Computed values

Task: estimate the r2SCAN result for Y2NiSn3 (space group Cm).
Answer: mean Y Bader volume 17.3 Å^3, mean Ni Bader volume 18.5 Å^3 and mean Sn Bader volume 28.7 Å^3

Q: What does r2SCAN give for Ba3In3Al (space group C2/m)?
A: The mean Ba Bader volume is 33.2 Å^3, the mean In Bader volume is 43.9 Å^3 and the mean Al Bader volume is 26.3 Å^3.